Calculated properties

Within transition-state theory on optB88-vdW//r2SCAN+rVV10, tricarbonyl(trimethylenemethane)ruthenium adsorbed on a full inhibitor layer of butanethiol (bound by BuSH + OH* → C4H9S* + H2O; 2.7 per nm²) on OH-terminated amorphous TiO2 (4.1 OH nm⁻²) (A = 1.46 nm², P = 10 Pa) (remark: not checked against measurements; one patch of a glass that a learned potential made; with estimated vibrations) is found to have a log10 θeq of the intact molecule at 250 °C, neglecting reactions of -5.3.
MoOF4 adsorbed on a full inhibitor layer of acetic acid (bound by AcOH + NH2* → C2H3O2* + NH3; 4.3 per nm²) on non-crystalline Si3N4 with 4.3 surface NH2 and 4.3 surface NH per square nanometer (A = 1.16 nm², P = 10 Pa) was studied in transition-state theory on rev-vdW-DF2//r2SCAN+rVV10 (remark: not checked against measurements; one patch of a glass that a learned potential made; the slab has a lower form; with estimated vibrations), where its log10 θeq of the intact molecule at 400 °C, neglecting reactions equals -4.5.
SiHCl3 adsorbed on dried amorphous SiO2 surface exposing strained Si sites (free OH density 1.4 nm⁻²) (A = 1.45 nm², P = 10 Pa) was studied in transition-state theory on rev-vdW-DF2//r2SCAN+rVV10 (remark: not checked against measurements; one patch of a glass that a learned potential made; the slab has a lower form), where its log10 θeq of the intact molecule at 250 °C, neglecting reactions equals -7.9.
Bis(cyclopentadienyl)dihydridomolybdenum adsorbed on AlN(0001) with 75% of the surface Al atoms bearing NH2 and 25% bearing NH3 (A = 1.00 nm², P = 10 Pa) was studied in transition-state theory on r2SCAN+rVV10 (remark: not checked against measurements; the polar slab has an unscreened field), where its log10 θeq of the intact molecule at 250 °C, neglecting reactions equals -7.1.
Within transition-state theory on optB88-vdW//r2SCAN+rVV10, MoO2Cl2 adsorbed on a full inhibitor layer of ethanol (bound by EtOH + OH* → C2H5O* + H2O; 5.9 per nm²) on OH-terminated amorphous HfO2 (6.7 OH nm⁻²) (A = 1.19 nm², P = 10 Pa) (remark: not checked against measurements; one patch of a glass that a learned potential made; with estimated vibrations) is found to have a log10 θeq of the intact molecule at 400 °C, neglecting reactions of -8.2.
H2 adsorbed on a full inhibitor layer of methanesulfonic acid (bound by MeSO3H → CH3SO3* + ½ H2; 6.1 per nm²) on bare W(110) (1.48 nm² cell, gas at 10 Pa) was studied in transition-state theory on optB88-vdW//r2SCAN+rVV10 (remark: r2SCAN+rVV10 missed its lab check on layers' densities and losses), where its log10 θeq of the intact molecule at 250 °C, neglecting reactions equals -7.4.
Within transition-state theory on optB88-vdW//r2SCAN+rVV10, tetrakis(dimethylamido)hafnium adsorbed on a full inhibitor layer of hexanethiol (bound by HexSH → C6H13S* + ½ H2; 6.1 per nm²), less one molecule per cell, on bare Cu(111) (1.48 nm² cell, gas at 10 Pa) (remark: not checked against measurements; with estimated vibrations) is found to have a log10 θeq of the intact molecule at 250 °C, neglecting reactions of -8.2.
Within transition-state theory on optB88-vdW//r2SCAN+rVV10, bis(ethylcyclopentadienyl)ruthenium adsorbed on a full inhibitor layer of 3-hexyne (bound by hexyne → C6H9* + ½ H2; 2.8 per nm²) on bare TiN(100) (1.78 nm² cell, gas at 10 Pa) (remark: not checked against measurements; its electronic state is in doubt; with estimated vibrations) is found to have a log10 θeq of the intact molecule at 250 °C, neglecting reactions of -6.3.
Bis(cyclopentadienyl)nickel adsorbed on Ru(0001) (clean surface) (A = 1.01 nm², P = 10 Pa) was studied in transition-state theory on optB88-vdW//r2SCAN+rVV10 (remark: not checked against measurements; crowded by its periodic images; the adsorbed molecule has a nearly broken bond), where its log10 θeq of the intact molecule at 250 °C, neglecting reactions equals 0.0.
Within transition-state theory on r2SCAN+rVV10, bis(ethylcyclopentadienyl)ruthenium adsorbed on a full inhibitor layer of acetylacetone (enol) (bound by Hacac → C5H7O2* + ½ H2; 3.3 per nm²), less one molecule per cell, on Mo(110) (clean surface) (A = 1.54 nm², P = 10 Pa) (remark: not checked against measurements; with estimated vibrations) is found to have a log10 θeq of the intact molecule at 250 °C, neglecting reactions of -7.0.
MoO2Cl2 adsorbed on a full inhibitor layer of aniline (bound by aniline + OH* → C6H6N* + H2O; 3.9 per nm²) on amorphous Ta2O5 with 4.7 OH per nm² (1.27 nm² cell, gas at 10 Pa) was studied in transition-state theory on rev-vdW-DF2//r2SCAN+rVV10 (remark: not checked against measurements; one patch of a glass that a learned potential made; the slab has a lower form; with estimated vibrations), where its log10 θeq of the intact molecule at 400 °C, neglecting reactions equals -10.1.
MoCl5 adsorbed on a full inhibitor layer of ethanethiol (bound by EtSH + OH* → C2H5S* + H2O; 4.5 per nm²) on OH-terminated amorphous Al2O3 (7.2 OH nm⁻²) (A = 1.11 nm², P = 10 Pa) was studied in transition-state theory on rev-vdW-DF2//r2SCAN+rVV10 (remark: not checked against measurements; one patch of a glass that a learned potential made; the slab has a lower form; with estimated vibrations), where its log10 θeq of the intact molecule at 400 °C, neglecting reactions equals -8.3.
Tricarbonyl(trimethylenemethane)ruthenium adsorbed on a full inhibitor layer of butylphosphonic acid (bound by BuPO3H2 + H* → PC4H10O3* + H2; 5.1 per nm²), less one molecule per cell, on H/Si(100)-(2×1) at one H per dimer atom (A = 1.18 nm², P = 10 Pa) was studied in transition-state theory on HSE06-D3(BJ)//r2SCAN+rVV10 (remark: not checked against measurements; with estimated vibrations), where its log10 θeq of the intact molecule at 250 °C, neglecting reactions equals -9.3.
Within transition-state theory on r2SCAN+rVV10, pyridine adsorbed on Ru(0001) surface covered by disordered RuO2 with 3.8 OH/nm² (Ru native-oxide model) (A = 1.57 nm², P = 10 Pa) (remark: not checked against measurements; includes a rearrangement of the surface; one patch of a glass that a learned potential made) is found to have a log10 θeq of the intact molecule at 250 °C, neglecting reactions of 0.0.
MoO2Cl2 adsorbed on 4H-SiC(0001), with one H on each top Si atom (0.98 nm² cell, gas at 10 Pa) was studied in transition-state theory on ωB97M-V//r2SCAN+rVV10 (remark: not checked against measurements; on the hexagonally stacked one of this polytype's two terraces), where its log10 θeq of the intact molecule at 250 °C, neglecting reactions equals -9.7.
MoO2Cl2 adsorbed on a full inhibitor layer of (dimethylamino)trimethylsilane (bound by SiMe3(NMe2) + H* → SiC3H9* + C2H7N; 2.5 per nm²), less one molecule per cell, on amorphous Si2N2O (1.7 NH2/nm², 3.4 OH/nm², 3.4 NH/nm²) (A = 1.18 nm², P = 10 Pa) was studied in transition-state theory on rev-vdW-DF2//r2SCAN+rVV10 (remark: not checked against measurements; one patch of a glass that a learned potential made; the slab has a lower form; with estimated vibrations), where its log10 θeq of the intact molecule at 400 °C, neglecting reactions equals -8.3.
Tetrakis(dimethylamido)hafnium adsorbed on a full inhibitor layer of aniline (bound by aniline → aniline*; 1.8 per nm²) on Pt(111) (clean surface) (A = 1.67 nm², P = 10 Pa) was studied in transition-state theory on rev-vdW-DF2//r2SCAN+rVV10 (remark: not checked against measurements; with estimated vibrations), where its log10 θeq of the intact molecule at 250 °C, neglecting reactions equals -9.1.